DFT results

[PBE0] tetragonal BiF₅OTl₂ (space group I4mm): computed minimum vertical band gap = 4.431 eV